First-principles data

Formula & Case & Theory & Remark & Result \\
\hline
bare m-HfO2(-111) surface & one impact of a neutral 25 eV Cl atom, incident along the normal, aimed at a point 0.1 Å from the highest Hf atom, on a line that passes 1.69 Å from O at the top and 0.10 Å from Hf 0.9 Å below the top, slab at 0 K & r2SCAN molecular dynamics & one trajectory, not a mean & kinetic energy of the atoms that stay (at the run's end, after 163 fs) 4.87 eV; gain in potential energy (at the run's end, after 163 fs) 9.53 eV; energy carried off by the damping that stands for the surrounding solid (at the run's end, after 163 fs) 0.52 eV \\
bare W(100) & one impact of a neutral 25 eV He atom, incident along the normal, on a line that passes 1.27 Å from W at the top and 1.01 Å from W 1.5 Å below the top, slab at 0 K & r2SCAN molecular dynamics & one trajectory, not a mean & kinetic energy of the atoms that stay (at the run's end, after 109 fs) 1.59 eV; gain in potential energy (at the run's end, after 109 fs) 1.84 eV; energy carried off by the damping that stands for the surrounding solid (at the run's end, after 109 fs) 0.21 eV \\
pristine Pt(111) & one impact of a neutral 14.3 eV Xe atom, 45° off-normal incidence, aimed along a line 0.70 Å from one top-layer Pt atom and 1.57 Å from another, substrate temperature 0 K & r2SCAN molecular dynamics & one trajectory, not a mean & kinetic energy of the atoms that stay (at the run's end, after 320 fs) 2.53 eV; gain in potential energy (at the run's end, after 320 fs) 3.78 eV; energy carried off by the damping that stands for the surrounding solid (at the run's end, after 320 fs) 2.57 eV \\